Pd₆La₂B (space group R3̄m, no. 166), (0001) surface plane, 15.4 Å thick film by DFT-r2SCAN => surface energy 0.93 J/m²
TiWCu (space group P4/nmm) by DFT-r2SCAN => bulk modulus 194 GPa
CuSrF₄ (space group I4/mcm, no. 140) by AM05 => largest spin moment on one atom 0.000 μB
γ-TiAl (space group P4/mmm) by rSCAN => density of states within about 0.4 eV of the Fermi level 0.816 states/eV per atom
Cu₅Ta, (101)-oriented slab, ~10 Å slab cut parallel to the {301} planes of the tetragonal parent structure by rev-vdW-DF2 => work function 4.82 eV
Nb₃Ti₂CN₄ (space group P6̄m2, no. 187), neutral V_C, supercell size: 40 atoms, reference: pure elements by DFT-HSE06 (remark: doubtful: it includes the strain energy of another functional's geometry) => formation energy 0.53 eV
Pt₆RhRu (space group P4/mmm, no. 123), neutral Ru_Rh, 32-site supercell by DFT-r2SCAN => density of states within about 0.4 eV of the Fermi level 1.419 states/eV per atom
Ag₄B₄TeSSe₆ (space group P1, no. 1) by DFT-PBEsol => formation energy -0.06 eV per atom
Mo3Co3Al2 (space group R32), (10-10) surface, 10.0 Å film by r²SCAN+rVV10 => computed band gap 0.00 eV
VGe₂ (space group P6₂22, no. 180) by DFT-r2SCAN => density of states within about 0.4 eV of the Fermi level 0.495 states/eV per atom
Y₈Ge₅S (space group I4̄, no. 82), neutral V_Ge (site 1 of 2), supercell size: 28 atoms, reference: pure elements by SevenNet-l3i5 (machine-learned potential) => formation energy 2.36 eV
IrTiGe (space group Pnma, no. 62), neutral V_Ti, 24-site supercell by DFT-r2SCAN => mean outward shift of the defect site's first shell of neighbours -0.050 Å, largest shift of a host atom 0.304 Å
Ga₃In₄Te₆Se (space group P1̄, no. 2), neutral Se_In (next to 1 Se and 5 Te), 28-site supercell by DFT-PBEsol => density of states within about 0.4 eV of the Fermi level 0.420 states/eV per atom
Sc₂Ge₂Se₅ (space group Cm, no. 8) by DFT (LDA) => computed band gap 0.96 eV
TiN, Li_Ti, 1-in-16 replacement by PBEsol+DMFT => largest lasting moment of a d shell in the paramagnet 0.094 μB, largest instantaneous moment of a d shell 1.413 μB
RuZr₆Si₂ (space group P6̄2m, no. 189) by DFT-PBEsol => bulk modulus 133 GPa
KRbSe₅ (space group Cm, no. 8), (010) surface plane, 16.8 Å thick film by DFT-PBEsol => surface energy 0.26 J/m²
Al₃Cu₂Rh (space group P3̄m1, no. 164), neutral Nᵢ, 36-site supercell by DFT-PBEsol => density of states within about 0.4 eV of the Fermi level 0.271 states/eV per atom
CdPbNa₂Cl₆ (space group R3, no. 146), neutral V_Cl (site 1 of 2), supercell size: 30 atoms, reference: pure elements by PET-OMat-S (machine-learned potential) => formation energy 3.13 eV
Ni₄ZrHf (space group F4̄3m, no. 216) by r²SCAN+rVV10 => density of states within about 0.4 eV of the Fermi level 0.802 states/eV per atom
VHf₃N₄ (space group R3̄m, no. 166), W_Hf (site 1 of 3), doped with 5.56% tungsten by DFT-r2SCAN => lattice constant a 3.162 Å, lattice constant c 60.31 Å, mean distance from the doped site to its 6 nearest neighbours 2.274 Å, change in volume per atom -0.483 %
CdCu₂GeS₃Te (space group Cm, no. 8) by HISS+SOC => computed band gap 1.67 eV
PtRh₄Ta₅ (space group P4/mmm, no. 123) by BEEF-vdW => density of states within about 0.2 eV of the Fermi level 0.738 states/eV per atom
Zn₃Cd₂Te₅ (space group Cm, no. 8), Al_Cd (site 2 of 2), 1-in-6 replacement by DFT (LDA) (remark: doubtful: it includes the strain energy of another functional's geometry) => substitution energy 1.02 eV